Calculated properties

1. Cs<sub>2</sub>Mg<sub>2</sub>Zn<sub>6</sub>As<sub>5</sub>P (Fmm2, no. 42): SevenNet-l3i5 (machine-learned potential) maximum zone-centre phonon frequency ω<sub>max</sub> of the modelled cell 283.6 cm-1, mixing enthalpy with respect to Pmm2 CsMgZn<sub>3</sub>As<sub>3</sub> and Pmm2 CsMgZn<sub>3</sub>P<sub>3</sub> -2.045 meV/atom